Calculated properties

Q: What does r2SCAN meta-GGA give for LaPtSb in P63mc?
A: The density is 9.89 g/cm³, the cohesive energy is 5.39 eV per atom and the D(E_F) is 0.208 per eV per atom.

Q: What does r2SCAN meta-GGA give for Fe6MnTa5Sb6 in P-4m2, #115?
A: The density is 10.82 g/cm³, the cohesive energy is 4.93 eV per atom and the D(E_F) is 0.121 per eV per atom.

Task: estimate the r²SCAN+rVV10 result for IrAlSe3 in Pnma, #62.
Answer: density 6.52 g/cm³, formation energy ΔE_cp relative to the most competing phases 56 meV atom⁻¹ and cohesive energy 4.53 eV per atom

Q: What does r2SCAN meta-GGA give for ReTi3 in Fm-3m, #225?
A: The density is 8.57 g/cm³, the formation energy ΔE_cp relative to the most competing phases is 39 meV atom⁻¹, the cohesive energy is 5.63 eV per atom and the D(E_F) is 1.07 per eV per atom.

Task: estimate the r²SCAN+rVV10 result for Cu6NaKS4 in Cm, #8.
Answer: density 4.72 g/cm³, formation energy ΔE_cp relative to the most competing phases 32 meV atom⁻¹ and cohesive energy 3.79 eV per atom

Task: estimate the r2SCAN meta-GGA result for Rb3Te in Pnma, #62.
Answer: density 2.83 g/cm³, formation energy ΔE_cp relative to the most competing phases 95 meV atom⁻¹, cohesive energy 1.94 eV per atom and D(E_F) 0.31 per eV per atom

Q: What does r2SCAN meta-GGA give for YScTe2 in R-3m?
A: The density is 5.90 g/cm³, the formation energy ΔE_cp relative to the most competing phases is 62 meV atom⁻¹, the cohesive energy is 4.56 eV per atom and the D(E_F) is 0.68 per eV per atom.

Q: What does r²SCAN+rVV10 give for InSb2Se2S2Cl in C2/m?
A: The density is 5.20 g/cm³, the formation energy ΔE_cp relative to the most competing phases is 22 meV atom⁻¹ and the cohesive energy is 3.21 eV per atom.

Task: estimate the r²SCAN+rVV10 result for La4As2O4S5 in P1.
Answer: density 5.09 g/cm³, formation energy ΔE_cp relative to the most competing phases 31 meV atom⁻¹ and cohesive energy 5.70 eV per atom

Q: What does r²SCAN+U give for V3Bi5O15 in P1, #1?
A: The density is 7.40 g/cm³ and the formation energy ΔE_cp relative to the most competing phases is 17 meV atom⁻¹.

Task: estimate the r²SCAN+U result for V2Y5O12 in P-1, #2.
Answer: density 5.07 g/cm³ and formation energy ΔE_cp relative to the most competing phases 10 meV atom⁻¹

Task: estimate the r²SCAN+U result for spinel In2MnO4.
Answer: density 6.25 g/cm³ and formation energy ΔE_cp relative to the most competing phases -6 meV atom⁻¹

Task: estimate the r²SCAN+rVV10 result for RhAsSe in Pmn2_1, #31.
Answer: density 7.85 g/cm³, formation energy ΔE_cp relative to the most competing phases 39 meV atom⁻¹ and cohesive energy 4.51 eV per atom
In experiments on RhAsSe (pyrite-type derivative), the density is 8.16 g/cm³ (298 K, X-ray density).

Task: estimate the r2SCAN meta-GGA result for Cd2Nb2O7 in Fd-3m.
Answer: density 6.19 g/cm³, formation energy ΔE_cp relative to the most competing phases 13 meV atom⁻¹ and cohesive energy 5.52 eV per atom
In experiments on it, the density is 6.28 g/cm³ (cubic, 298 K).

Task: estimate the r2SCAN meta-GGA result for Al4Ga2O9 in P-3c1, #165.
Answer: density 4.88 g/cm³, formation energy ΔE_cp relative to the most competing phases 14 meV atom⁻¹ and cohesive energy 5.93 eV per atom

Task: estimate the r2SCAN meta-GGA result for disodium disilicate in P2_1/c, #14.
Answer: density 2.60 g/cm³, formation energy ΔE_cp relative to the most competing phases -11 meV atom⁻¹ and cohesive energy 5.58 eV per atom
In experiments on Na2Si2O5 (P21/c), the density is 2.48 g/cm³ (natrosilite (β), measured specific gravity).